Simulation summary

formula	symmetry	method	result
rhombohedral Sr2KIO6	R-3, No. 148	r2SCAN+rVV10	min ω_opt(Γ) 92 1/cm; maximum phonon frequency ω_max at Γ (with NAC) 742 1/cm; average frequency ω_avg of the polar lattice vibrations 157 1/cm
rhombohedral BeLiF3	R-3, No. 148	r2SCAN+rVV10	min ω_opt(Γ) 57 1/cm; maximum phonon frequency ω_max at Γ (with NAC) 983 1/cm
monoclinic PtHgS2	C2/m, No. 12	r2SCAN+rVV10	min ω_opt(Γ) 59 1/cm; maximum phonon frequency ω_max at Γ (with NAC) 368 1/cm
Ag2SeI6	C2/m	r2SCAN+rVV10	min ω_opt(Γ) 7 1/cm; maximum phonon frequency ω_max at Γ (with NAC) 172 1/cm
hexagonal SnLiBr3	P63, No. 173	r2SCAN+rVV10	min ω_opt(Γ) 28 1/cm; maximum phonon frequency ω_max at Γ (with NAC) 300 1/cm; average frequency ω_avg of the polar lattice vibrations 52 1/cm
orthorhombic SrB2O4	Pbcn, No. 60	r2SCAN+rVV10	min ω_opt(Γ) 51 1/cm; maximum phonon frequency ω_max at Γ (with NAC) 1591 1/cm
rhombohedral CuBiK2Cl6	R3, No. 146	r2SCAN+rVV10	min ω_opt(Γ) 45 1/cm; maximum phonon frequency ω_max at Γ (with NAC) 285 1/cm
spinel Sc2MgSe4	-	r2SCAN+rVV10	min ω_opt(Γ) 69 1/cm; maximum phonon frequency ω_max at Γ (with NAC) 325 1/cm
monoclinic Zn2NH2Br3	Pc, No. 7	r2SCAN+rVV10	min ω_opt(Γ) 42 1/cm; maximum phonon frequency ω_max at Γ (with NAC) 3487 1/cm; average frequency ω_avg of the polar lattice vibrations 111 1/cm
AgScS2	R3m	r2SCAN+rVV10	min ω_opt(Γ) 40 1/cm; maximum phonon frequency ω_max at Γ (with NAC) 406 1/cm
LaNi2Sb2	P4/nmm	DFT-PBEsol	min ω_opt(Γ) -24 1/cm; highest zone-centre vibrational wavenumber excluding the longitudinal-optical (LO) shift 234 1/cm
orthorhombic InLiTe2	I222, No. 23	r2SCAN+rVV10	min ω_opt(Γ) 8 1/cm; maximum phonon frequency ω_max at Γ (with NAC) 334 1/cm
tetragonal Pb2TlTe2Br	I4/mmm, No. 139	r2SCAN+rVV10	min ω_opt(Γ) 14 1/cm; maximum phonon frequency ω_max at Γ (with NAC) 126 1/cm; average frequency ω_avg of the polar lattice vibrations 36 1/cm
trigonal SnNaSbTe3	P3m1, No. 156	r2SCAN+rVV10	min ω_opt(Γ) 47 1/cm; maximum phonon frequency ω_max at Γ (with NAC) 178 1/cm
tetragonal PdCaH2	P4/mmm, No. 123	DFT-PBEsol	min ω_opt(Γ) 156 1/cm; highest zone-centre vibrational wavenumber excluding the longitudinal-optical (LO) shift 1194 1/cm; frequency of H vibrating in phase with its periodic images 934 1/cm
LaTe2O5Cl	Amm2	r2SCAN+rVV10	min ω_opt(Γ) -24 1/cm; maximum phonon frequency ω_max at Γ (with NAC) 759 1/cm
defect chalcopyrite Ga2HgTe4	-	r2SCAN+rVV10	min ω_opt(Γ) 42 1/cm; maximum phonon frequency ω_max at Γ (with NAC) 225 1/cm
rhombohedral MgCa4Li5As5	R3m, No. 160	r2SCAN+rVV10	min ω_opt(Γ) 58 1/cm; maximum phonon frequency ω_max 456 1/cm
rhombohedral LuCsS2	R-3m, No. 166	r2SCAN+rVV10	min ω_opt(Γ) 59 1/cm; maximum phonon frequency ω_max 297 1/cm
tetragonal PbICl	P4/nmm, No. 129	r2SCAN+rVV10	min ω_opt(Γ) 13 1/cm; maximum phonon frequency ω_max at Γ (with NAC) 221 1/cm
orthorhombic PdLi2S2	Immm, No. 71	r2SCAN+rVV10	min ω_opt(Γ) 85 1/cm; maximum phonon frequency ω_max at Γ (with NAC) 502 1/cm
tetragonal SnCaTe2	P4/nmm, No. 129	r2SCAN+rVV10	min ω_opt(Γ) 19 1/cm; maximum phonon frequency ω_max at Γ (with NAC) 197 1/cm
ZnTe	P6422	r2SCAN+rVV10	min ω_opt(Γ) 51 1/cm; maximum phonon frequency ω_max at Γ (with NAC) 206 1/cm; average frequency ω_avg of the polar lattice vibrations 114 1/cm
monoclinic Bi2YO3Cl3	C2/m, No. 12	r2SCAN+D4	min ω_opt(Γ) 76 1/cm; maximum phonon frequency ω_max at Γ (with NAC) 567 1/cm; minimum eigenvalue of the static dielectric tensor 10.12
trigonal NaAs4O6Br	P-31m, No. 162	r2SCAN+rVV10	min ω_opt(Γ) 24 1/cm; maximum phonon frequency ω_max at Γ (with NAC) 781 1/cm
rucklidgeite (Bi2PbTe4)	-	r2SCAN+rVV10	min ω_opt(Γ) 29 1/cm; maximum phonon frequency ω_max at Γ (with NAC) 143 1/cm; average frequency ω_avg of the polar lattice vibrations 60 1/cm
orthorhombic Bi3CsS5	Pnma, No. 62	r2SCAN+rVV10	min ω_opt(Γ) 4 1/cm; maximum phonon frequency ω_max at Γ (with NAC) 301 1/cm; average frequency ω_avg of the polar lattice vibrations 94 1/cm
rhombohedral Au3K2CsSb2	R-3m, No. 166	r2SCAN+rVV10	min ω_opt(Γ) 36 1/cm; maximum phonon frequency ω_max at Γ (with NAC) 197 1/cm
orthorhombic IrGeP	Pmn21, No. 31	r2SCAN+rVV10	min ω_opt(Γ) 119 1/cm; maximum phonon frequency ω_max at Γ (with NAC) 466 1/cm; average frequency ω_avg of the polar lattice vibrations 176 1/cm
LiCaScN2	P3m1	r2SCAN+rVV10	min ω_opt(Γ) 175 1/cm; maximum phonon frequency ω_max at Γ (with NAC) 712 1/cm; average frequency ω_avg of the polar lattice vibrations 303 1/cm
AsTeI	Pnma	r2SCAN+rVV10	min ω_opt(Γ) 22 1/cm; maximum phonon frequency ω_max at Γ (with NAC) 220 1/cm; average frequency ω_avg of the polar lattice vibrations 48 1/cm
hexagonal LiSrPO4	P63	r2SCAN+rVV10	min ω_opt(Γ) -45 1/cm; maximum phonon frequency ω_max at Γ (with NAC) 1137 1/cm